Simulation summary

r²SCAN run on (10-11) CaCu5-type SrCu5 surface, top layer half a layer of Cu, then Cu and SrCu2 finished: directionally averaged tensile surface stress = 1.1 N/m
r²SCAN run on Gd0.125Y0.875TaO4 (C2/c, monoclinic), randomly substituted solid solution finished: mean magnitude of m_s(Gd) inside atomic spheres = 6.87 Bohr magnetons
r2SCAN+rVV10 run on indium chromium selenide (InCrSe3) (Cmc2_1, orthorhombic) finished: bulk interlayer spacing = 9.46 angstrom, shortest interlayer contact = 3.79 angstrom
r2SCAN with HSE06 band edges run on copper hafnium telluride (Cu2HfTe3) (C2/m, monoclinic), I_Te center, site 4i at 0.42 0 0.64, in the growth that favours it most finished: ΔE_f(q = +1) with the Fermi energy at the VBM = 0.80 eV, ΔE_f(q = 0) with the Fermi energy at the VBM = 1.29 eV
r2SCAN+rVV10 run on (1 1 1) NaCl-type caesium hydride surface, top layer half a layer of Cs, then H finished: directionally averaged tensile surface stress = -0.1 N/m
r²SCAN run on D03 FeCo3, dilute limit of Ge doping (remark: it replaces Co) finished: solution energy at the solubility limit = 0.03 eV, volume change of the host lattice = 2.1 Å³ per solute atom
r2SCAN with HSE06 band edges run on Y4Ti3GeO14 (R-3m, rhombohedral), F_O center, site 18h at 0.14 0.86 0.69 (remark: further charges may be stable) finished: spectral width of the emission at room temperature (h⁺ capture, initial q = 0) = 0.66 eV
r2SCAN+rVV10 with HSE06 band edges run on magnesium thioaluminate (R-3m, rhombohedral), Li_Mg center finished: unpaired-electron count n_unp at a net charge of +1 = 0.00, unpaired-electron count n_unp at a net charge of 0 = 1, unpaired-electron count n_unp at a net charge of -1 = 0.00
HSE run on Li4Sr3Si2N6 (C2/m), (001) surface, ending in half a plane of Sr over 2 Li, from the bulk band edges finished: electron affinity (EA) = -0.82 eV
r²SCAN run on Hf5Si3N (P63/mcm), (0001) surface, ending in 2 Hf (out of Hf2N) over Hf3Si3 finished: work function = 2.85 eV
r²SCAN run on zirconium tin silicide (Zr5Sn3Si) (P6_3/mcm, hexagonal), (10-10)-oriented surface, top layer Sn, then Zr finished: Δz of surface Sn (positive away from the slab center) = 0.03 angstrom
HSE run on (1 1 0) BaNi(SO4)2 surface (C2/m, monoclinic), top layer O, then S, O and 2 O, from the bulk band edges finished: ionisation energy = 9.89 eV